Computed values

r²SCAN with semicore states run on In-Ga-Zn oxide (amorphous, 2:1:1 metal atomic ratio), In atom (bonded to 5 O at 2.05 to 2.20 Å), undefected host, quenched structure no. 1 (remark: such values missed their lab check, which had only other elements; a learned potential made the glass) finished: ¹¹⁵In quadrupolar coupling constant C_Q = 251 MHz
LAK on r²SCAN geometries run on reduced-density amorphous InGaZnO₄ (ρ = 5.53 g cm⁻³), In atom (bonded to 6 O; 3.34 Å from the defect) at an O vacancy (charge +2; the missing O was bonded to 2 In and 2 Zn; nearest metals In at 2.0 Å, Zn at 2.5 Å, In at 2.6 Å, Zn at 3.1 Å and Zn at 3.3 Å) (remark: such values missed their lab check, which had only other elements; a learned potential made the glass; includes a lasting rearrangement of the glass) finished: ¹¹⁵In quadrupolar coupling constant C_Q = -267 MHz
r2SCAN meta-GGA run on amorphous In-Ga-Zn oxide (In:Ga:Zn = 1:1:4), In atom (bonded to 5 O; 3.45 Å from the defect) at interstitial H (charge +1; as a hydroxyl; nearest metals Zn at 2.5 Å, Zn at 2.5 Å, Zn at 2.6 Å, Zn at 2.7 Å and Ga at 3.2 Å) (remark: such values missed their lab check, which had only other elements; a learned potential made the glass) finished: ¹¹⁵In quadrupolar coupling constant C_Q = -250 MHz, EFG asymmetry parameter η = 0.81
HSE06 on r²SCAN geometries run on In-Ga-Zn oxide (amorphous, 10:1:1 metal atomic ratio), In atom (bonded to 6 O; 3.07 Å from the defect) at interstitial H (charge +1; as a hydroxyl; nearest metals In at 2.6 Å, In at 2.6 Å, In at 3.0 Å, In at 3.1 Å and In at 3.2 Å) (remark: such values missed their lab check, which had only other elements; a learned potential made the glass; includes a lasting rearrangement of the glass) finished: ¹¹⁵In quadrupolar coupling constant C_Q = 160 MHz